Simulation summary

Compound  Symmetry  Case  Functional  Remark  Result
wurtzite AlN  No. 186  Y–N defect pair (Y_Al–N_i), charge +2, C1 symmetry, local vibrational mode: the only one, mainly a stretch of N-N  r2SCAN  -  proportion of the vibrational mode's kinetic energy localised on the nitrogen of the defect 0.53; mode kinetic energy fraction on N at 1.20 Å from the defect's N 0.47; angle of the mode eigenvector to the crystallographic c axis at the defect's nitrogen atom 26 °
hydroxylated α-Al2O3(0001) surface with 15.3 nm⁻² of bridging OH  -  reaction O-SiH2(NHtBu)* + H2O → O-SiH2(OH)* + tBuNH2 (co-reactant's ligand exchange; following O-H* + SiH2(NHtBu)2 → O-SiH2(NHtBu)* + tBuNH2; the grafted Si is bonded to one O of the surface), 1.37 nm² cell  r2SCAN+rVV10  this method missed its lab check on barriers  ΔE‡ relative to the adsorbed reactants 1.01 eV; TS energy relative to isolated reactants 0.35 eV; reverse activation energy from an intermediate 1.34 eV
dimer-reconstructed Si(100)-(2×1) surface with each dimer atom capped by one Cl  -  etch step (*O)2(*SiCl)SiCl + Cl(g) → (*O)2SiCl2 + *SiCl• (Cl• breaking the Si-Si dimer bond; O inserted in two of its back bonds), 1.18 nm² cell  transition-state theory on r2SCAN+rVV10  this method missed its lab check on barriers; a lower path may exist; semilocal DFT tends to lower or remove radicals' barriers; without the halogen atom's spin-orbit coupling  log10(rate/s⁻¹) per free site, from the gas at 1 Torr and 25 °C 3.3; log10(rate/s⁻¹) per free site, from the gas at 1 Torr and 250 °C 3.8; log10(rate/s⁻¹) per free site, from the gas at 1 Torr and 600 °C 4.0
Ge segregant at the O-terminated Rh(111)/SiO2(0001) coincidence interface (SiO2 as α-quartz)  -  one solute atom per 0.81 nm², matched at 13:4 surface cells, rotated by 13.9°, SiO2 strained by -1.5% and -1.5%  RPBE  not checked against measurements; an idealized interface, with no sites tried inside the SiO2; may depend strongly on the coverage  E_seg,min (from a bulk Rh substitutional site, negative if bound) -1.19 eV
CoSi2(111) (bare, Si-Co-Si termination)  -  reacted TiI4 (split into I3Ti (on Co and Si) and I (on Co and Si)), coverage 0.91 per nm²  r2SCAN on r2SCAN+rVV10 geometries  other products may be lower  work function after adsorption 4.95 eV
F at the coincidence boundary between Ru (0001) and TiN (001)  -  one solute atom per 1.01 nm², matched at 16:11 surface cells, rotated by 4.3°, TiN strained by 3.1% and -0.2%  PBEsol  not checked against measurements; an idealized interface, with no sites tried inside the TiN  E_seg,min (from a bulk Ru substitutional site, negative if bound) -3.58 eV
amorphous Ga-Zn-O with Ga:Zn = 1:5  -  O atom (bonded to 4 Zn at 1.96 to 2.06 Å) (the higher in coupling of 2 such), defect-free, quenched sample 5  r2SCAN  such values missed their lab check; a learned potential made the glass  C_Q(¹⁷O) 2.58 MHz; quadrupolar asymmetry parameter ηQ 0.58
one F atom on an unsupported h-BN monolayer with a 21.8° misorientation tilt boundary of five- and seven-membered rings bearing B–B bonds  -  the relaxed defect's two sides differ, and one is called the upper  HSE06-D3(BJ) on r2SCAN+rVV10 geometries  r2SCAN+rVV10 missed the one such barrier measured; bonds of the sheet break open; partly strain, at r2SCAN+rVV10's lattice constant  penetration barrier from the landing site, approaching from above 3.40 eV; permeation barrier from below, referenced to the landing site 3.03 eV; saddle-point energy for passage through the sheet relative to the isolated atom 0.29 eV; energy at the penetration saddle point, ½ F2 reference 1.05 eV; penetration TS energy referenced to an adatom on the defect-free sheet 1.38 eV
ordered Hf0.5Zr0.5O2  No. 7  Hf-site vacancy, net spin 1 μB at charge -3 and 0 μB at charge -4  HSE06  one charge is never the lowest (negative U); such values missed their lab check  structural relaxation energy of the q = -3 state from the atomic positions of the q = -4 state 1.34 eV; Huang–Rhys factor S for relaxation in charge state -3 from the geometry of charge state -4 37; effective phonon energy ħΩ in charge state -3, along the -3/-4 configuration coordinate 31 meV; structural relaxation energy of the q = -4 state from the atomic positions of the q = -3 state 1.73 eV; Huang–Rhys factor S for relaxation in charge state -4 from the geometry of charge state -3 48; effective phonon energy ħΩ in charge state -4, along the -3/-4 configuration coordinate 33 meV
amorphous 2:1:3 indium-gallium-zinc oxide  -  O atom (bonded to 2 In and 1 Ga; 3.91 Å from the defect) at interstitial H (charge -1; as a hydroxyl; nearest metals Zn at 2.3 Å, Zn at 2.4 Å, Zn at 2.5 Å, Zn at 2.6 Å and In at 2.8 Å)  r2SCAN  such values missed their lab check; a learned potential made the glass; metals trap two of the electrons, and in HSE06 such forms are almost never as stable as charge +1; includes a lasting rearrangement of the glass  C_Q(¹⁷O) 4.42 MHz; quadrupolar asymmetry parameter ηQ 0.59
a-Al2O3/a-In3GaZn2O8 stack  -  O vacancy with added H (charge +1; 0.8 Å into the amorphous In3GaZn2O8 from the interface; nearest its centre are H at 0.0 Å, Al at 1.7 Å and In at 2.0 Å) in a stack  PBEsol on HSE06 geometries  atoms' shifts narrowly missed their lab check; one small model of the interface  initial-state Al 2p BE with the defect minus that without it, for one atom 1.7 Å from the defect center 0.67 eV; initial-state In 3d BE with the defect minus that without it, for one atom 2.0 Å from the defect center 0.56 eV; defect-induced O 1s BE shift without final-state effects (one atom 2.7 Å from the defect center, lower signed value of the 2 site types there) 0.24 eV; initial-state O 1s BE shift due to the defect for the atom with the higher of 2 distinct values 2.7 Å from its center 0.66 eV; defect-induced O 1s BE shift without final-state effects (one atom 2.8 Å from the defect center, lower signed value of the 2 site types there) 0.17 eV; initial-state O 1s BE shift due to the defect for the atom with the higher of 2 distinct values 2.8 Å from its center 0.35 eV
HfO2(-111) (monoclinic, clean surface)  -  surface O atom (bonded to 2 Hf, and to S of the adsorbate; 0.2 Å above the adsorbate-free surface's top heavy atom) beside reacted SOCl2 (split into ClOS (on Hf and O) and Cl (on Hf)), coverage 0.76 per nm²  r2SCAN ΔSCF on r2SCAN+rVV10 geometries  its lab check passed, but had no case like this; other products may be lower  O 1s BE (vs. E_vac of the adsorbate-free surface, one-point calibration to experiment) 538.01 eV; O 1s chemical shift referenced to the substrate's own O 1s line 2.52 eV; ΔBE_initial(O 1s) vs. substrate peak 1.98 eV; screening component of the substrate-referenced oxygen 1s binding-energy shift 0.54 eV